DFT (r2SCAN) predicts that a substitutional nitrogen impurity (N_O) in an amorphous oxide of In and Ga in the atomic ratio 1:1 (E_F at the CBM, chemical potentials referenced to ½N2 and ½O2) (remark: a learned potential made the glass; not checked against measurements, and a related check on crystals missed) has a standard deviation of the defect formation energy across sites (q = +1) of 0.55 eV and a standard deviation of the defect formation energy across sites (q = -1) of 0.33 eV.

HSE06 (relaxed in HSE06) predicts that Cl on O's site in amorphous In-Ga-Zn oxide (In:Ga:Zn = 3:1:1) (Fermi level at the conduction band minimum, against ½Cl2 and ½O2) (remark: a learned potential made the glass; not checked against measurements; some sites trap no further electrons) has a standard deviation of the defect formation energy across sites (q = +1) of 0.65 eV.

DFT (r2SCAN) predicts that V_O filled by one H in low-density amorphous InGaZnO4 (mass density 5.53 g/cm³) (E_F at the CBM, chemical potentials referenced to ½O2 and ½H2) (remark: a learned potential made the glass; not checked against measurements) has a standard deviation of the defect formation energy across sites (q = +1) of 0.39 eV.

DFT (r2SCAN) predicts that an O vacancy holding two H in amorphous In-Ga-Zn oxide (In:Ga:Zn = 1:1:2) (Fermi level at the conduction band minimum, against ½O2 and ½H2) (remark: a learned potential made the glass; not checked against measurements) has a standard deviation of the defect formation energy across sites (q = +2) of 0.21 eV and a standard deviation of the defect formation energy across sites (q = 0) of 0.26 eV.

hybrid DFT (HSE06) predicts that a substitutional nitrogen impurity (N_O) in an amorphous oxide of In and Zn in the atomic ratio 1:2 (E_F at the CBM, chemical potentials referenced to ½N2 and ½O2) (remark: a learned potential made the glass; not checked against measurements, and a related check on crystals missed; a single hole may be bound too weakly) has a standard deviation of the defect formation energy across sites (q = 0) of 0.18 eV.

DD-PBE0 predicts that an O vacancy occupied by two H in amorphous In-Ga-Zn oxide with In:Ga:Zn = 5:1:3 (E_F at the CBM, chemical potentials referenced to ½O2 and ½H2) (remark: a learned potential made the glass; not checked against measurements) has a standard deviation of the defect formation energy across sites (q = +2) of 0.33 eV and a standard deviation of the defect formation energy across sites (q = 0) of 0.59 eV.

DD-PBE0 gives substitutional Cl at the O site in a-InGaZnO with In:Ga:Zn = 4:2:3 (E_F at the CBM, chemical potentials referenced to ½Cl2 and ½O2) (remark: a learned potential made the glass; not checked against measurements; some of its traps are shallow in r2SCAN, and may ionise in a larger cell) a standard deviation of the defect formation energy across sites (q = -1) of 0.66 eV.

HISS predicts that substitutional N at the O site in a-InGaZnO with In:Ga:Zn = 10:1:1 (E_F at the CBM, chemical potentials referenced to ½N2 and ½O2) (remark: a learned potential made the glass; not checked against measurements, and a related check on crystals missed; a single hole may be bound too weakly) has a standard deviation of the defect formation energy across sites (q = 0) of 0.25 eV.

hybrid DFT (HSE06) predicts that substitutional Cl at the O site in a-InGaZnO with In:Ga:Zn = 1:3:2 (E_F at the CBM, chemical potentials referenced to ½Cl2 and ½O2) (remark: a learned potential made the glass; not checked against measurements; some of its traps are shallow in r2SCAN, and may ionise in a larger cell) has a standard deviation of the defect formation energy across sites (q = -1) of 0.53 eV.

HISS gives an O vacancy holding two H in amorphous In-Zn oxide (In:Zn = 2:1) (Fermi level at the conduction band minimum, against ½O2 and ½H2) (remark: a learned potential made the glass; not checked against measurements) a standard deviation of the defect formation energy across sites (q = +2) of 0.39 eV and a standard deviation of the defect formation energy across sites (q = 0) of 0.37 eV.

HSE06 (relaxed in HSE06) gives a substitutional fluorine impurity (F_O) in an amorphous oxide of In and Ga in the atomic ratio 2:1 (E_F at the CBM, chemical potentials referenced to ½F2 and ½O2) (remark: a learned potential made the glass; not checked against measurements) a standard deviation of the defect formation energy across sites (q = +1) of 0.36 eV.

DD-PBE0 gives an O vacancy occupied by two H in amorphous In-Ga-Zn oxide with In:Ga:Zn = 2:1:3 (E_F at the CBM, chemical potentials referenced to ½O2 and ½H2) (remark: a learned potential made the glass; not checked against measurements) a standard deviation of the defect formation energy across sites (q = +2) of 0.55 eV and a standard deviation of the defect formation energy across sites (q = 0) of 0.50 eV.